compound & space group & case & method & result \\
\hline
orthorhombic Ag2Li2S4Ti & Aem2, #39 & - & DFT-r2SCAN & electron effective mass m* 1.24 m_0 \\
rhombohedral BiO6Y3 & R-3, #148 & - & DFT-r2SCAN & electron effective mass m* 2.84 m_0 \\
orthorhombic OsTa5 & Cmmm, #65 & - & DFT-PBEsol & atomic volume 16.9 A^3/atom \\
monoclinic Al6CoCu3Ni2 & Pm, #6 & +1.5% biaxial strain in the (001) plane & DFT-HSE06 & total magnetic moment per atom 0.09 μB per atom \\